DFT results

6H-silicon carbide (P6_3mc, hexagonal), initialized in the P63mc phase by PET-OMat-S (machine-learned potential) -> energy relative to the R3m phase -0.71 meV per atom
Pb3Se2Te (P-3m1), +1.5% biaxial strain in the (0001) plane by DFT (r2SCAN) -> energy difference ΔE with respect to the unstrained lattice 2.964 meV per atom, average in-plane normal stress (+ tensile, − compressive) 1.032 GPa
KNbF6 (P42/mcm) by DFT (PBEsol) -> computed min. direct gap 5.582 eV
Ta2S5 (Pmmn, orthorhombic) by HSEsol -> computed min. direct gap 1.864 eV
Ga8Se5S3 (P3m1, trigonal), biaxially strained by -4.5% in the (0001) plane, cell otherwise fixed by PBE+D3(BJ) -> mean nearest-neighbour (NN) spacing 2.377 Å, smallest first-neighbour distance of gallium 2.323 Å, longest Ga bond length in the first coordination shell 2.433 Å
Sr2RuNbO6 (I4/m, tetragonal) by optB88-vdW -> N(E) within ~0.2 eV of E_F 0.364 states/eV per atom, spin polarisation in the vicinity of the Fermi level -72.75 %, largest local spin magnetic moment μ_spin 0.679 Bohr magnetons
DyRuSi (Pnma, orthorhombic) by DFT (PBE) -> magnetic moment per atom 1.7 Bohr magnetons per atom
WMoO6, ultrathin sheet, in-plane strain: +1.5%, biaxial by DFT (PBE) (remark: doubtful) -> electron affinity (EA) 7.2 eV